formula	system	theory	Wiberg index of the Zr–O_alc bond to the ligand	ligand carboxyl O–Zr Wiberg bond order	Zr–Ow Wiberg bond index (min)	max Wiberg BO for Zr–aqua bonds
aqueous [Zr(C4H4O5)(H2O)5]²⁺	distorted capped trigonal prismatic, singlet, ligand bound by 1 alcohol O and 1 carboxyl O, protonated at carboxyl O; ligand, in any protonation state: L-malate	ωB97M-V/SMD//B3LYP-D4 with no outer waters	0.91	0.57	0.36	0.43